Compound  Symmetry  Method  Elastic-constant Debye temperature T_D [K]
CsRbMgFeH₆  P3m1  r2SCAN meta-GGA  273.1